Computed values

The reaction C4H10O3P* + H2O → BuPO3H2 + OH* at a full inhibitor layer of butylphosphonic acid (bound by BuPO3H2 + OH* → PC4H10O3* + H2O; 3.3 per nm²) on amorphous HfO2 surface bearing 6.7 OH groups per nm² (1.19 nm² surface unit cell, gas-phase pressure of 10 Pa) was studied in transition-state theory on HSE06-D3(BJ)//r2SCAN+rVV10 (remark: r2SCAN+rVV10 missed its lab check on layers' densities and losses; includes a rearrangement of the surface; one patch of a glass that a learned potential made; the saddle may be that of another motion), where its Arrhenius activation energy of the reaction from the adsorbed state (250 °C) equals 0.97 eV and its log10 of the rate constant of the reaction from the adsorbed state in s⁻¹ (250 °C) equals 4.7.

Within transition-state theory on ωB97M(2)//PBE0-D3(BJ), the gas-phase reaction SnCl3(NHEt) → SnHCl3 + HN=CHMe (remark: not checked against measurements) is found to have a log10 of the high-pressure rate constant in s⁻¹ (200 °C) of -12.6, a log10 of the high-pressure rate constant in s⁻¹ (300 °C) of -8.1 and a log10 of the high-pressure rate constant in s⁻¹ (400 °C) of -4.9.

Nb on Al's site in θ-CuAl2 in I4/mcm was studied in RPBE (remark: not checked against measurements), where its lowest principal value of the elastic dipole (positive if it expands the crystal) equals -1.9 eV, its middle principal value of the elastic dipole (positive if it expands the crystal) equals 0.1 eV and its highest principal value of the elastic dipole (positive if it expands the crystal) equals 2.3 eV.

Within ωB97M-V/C-PCM//B3LYP-D4, the aqueous reaction HF + [BF3(OH)]⁻ → [BF4]⁻ + H2O (purely implicit solvation in pure water, undissociated molecules at 1 M) (remark: ωB97M-V favors borates' fluorination far too much, to judge by measurements) is found to have a Gibbs energy of reaction at 25 °C of -50.6 kJ/mol.

Within r2SCAN ΔSCF on r2SCAN+rVV10 geometries, a C atom (in C3H9Si; bonded to 3 H and Si; C-Si 1.88 Å) of the adsorbed product of the step SiMe3(NMe2) → SiMe3* + NMe2* on clean bixbyite In2O3(111) surface (adsorption density 0.56 nm⁻²) (remark: its lab check passed, but had no case like this; the product may have lower forms) is found to have a core-level C 1s binding energy (from the vacuum level of the adsorbate-free surface, calibrated to one measured line) of 289.56 eV.

Within rev-vdW-DF2 on r2SCAN+rVV10 geometries, the reaction Si-O + H2O → Si-OH + H-O of one molecule with one Si-O bond in amorphous phase of Si2N2O (for one 1.63 Å Si–O bond selected for low transition-state energy, attacked Si coordinated by 3 O and 1 N, leaving O by 2 Si, Si–O–Si angle 120°) (remark: not checked against measurements; a learned potential made the glass) is found to have an energy of the molecule beside the bond before it reacts (relative to the free gas and the empty glass) of -0.60 eV.

As in place of one W atom 1.5 Å below the W(100) surface (As relaxes off the site) was studied in rev-vdW-DF2 (remark: this method missed its lab check on pure metals; metastable, as the impurity lies over 1 eV lower away from the site), where its substitution energy (As taken from gaseous AsH3 minus 3/2 H2, W returned to solid W) equals 0.40 eV and its segregation energy (from the like site 4.6 Å deep, negative if this site is favored) equals -0.86 eV.

an intrinsic-type stacking fault lying on (111) in substitutionally disordered ZB-Ga0.75Al0.25P (before any segregation) was studied in r²SCAN (remark: this method missed its lab check), where its fault energy equals 40.4 mJ/m².

the gas-phase reaction MoHF3⁻ → MoHF2⁻ + F was studied in ωB97M-V//ωB97X-D3(BJ) (remark: not checked against measurements), where its dissociation energy at 0 K equals 5.34 eV.

the MoF2/Mo(111) adsorption system was studied in rev-vdW-DF2, where its shortest bond from adsorbate Mo to surface Mo equals 2.47 Å, its shortest bond from adsorbate F to surface Mo equals 2.09 Å and its longest Mo-F bond length within the adsorbate equals 2.14 Å.

Within r²SCAN, an O atom (bonded to 4 In at 2.11 to 2.25 Å) in amorphous InGaZnO4 of low density (5.24 g/cm³) (defect-free, quenched sample 2) (remark: such values missed their lab check; a learned potential made the glass) is found to have a quadrupole coupling C_Q of ¹⁷O of -2.27 MHz and a field-gradient asymmetry η of 0.85.

Within CCSD(T)//ωB97X-D3(BJ), the gas-phase electron-impact dissociative ionization e + ZnH(SH) → ZnH⁺ + SH + 2e (remark: not checked against measurements) is found to have a thermochemical threshold energy at 0 K of 11.56 eV.

Within r2SCAN+rVV10, a substrate-free ZrO2 film 5 cation layers thick, cut parallel to the (111) plane of the monoclinic P21/c crystal (F substituted for O at 2 F per O, 4 O replaced per 49 Å² on each face) (remark: not checked against measurements) is found to have an effective coordination number in cation layer 1 (counted from the surface, mean of both faces) of 6.2, an effective coordination number in cation layer 2 (counted from the surface, mean of both faces) of 6.7 and an effective coordination number in cation layer 3 (counted from the surface, mean of both faces) of 6.7.

Within PBE0-D3(BJ), the gas-phase reaction Zr(OSiMe3)4 → Zr(OSiMe3)3 + OSiMe3 (remark: not checked against measurements) is found to have a bond dissociation enthalpy at 298 K of 551.3 kJ/mol and a reaction entropy at 298 K and 1 bar of 215 J/(mol K).

Within optB86b-vdW, a 4-layer stack of MoS2 in AbA BcB CaC AcA stacking (sites lettered from the bottom, anions in capitals) (remark: not checked against measurements) is found to have a spacing between the facing atomic planes of layers 1 and 2 (from the bottom) of 3.036 Å, a spacing between the facing atomic planes of layers 2 and 3 (from the bottom) of 3.035 Å and a spacing between the facing atomic planes of layers 3 and 4 (from the bottom) of 3.059 Å.

Within HISS, an O vacancy in the near-interface region of SiO2 on strained Si0.75Ge0.25(001) (matched to Si) (within amorphous SiO2 at 1.8 Å from interface 1, bonded neighbors of site: 2 Si, EF − EV(Si0.75Ge0.25) = 0, vs. molecular O2) (remark: one site in one model; not checked against measurements) is found to have a formation energy (charge 0) of 5.62 eV.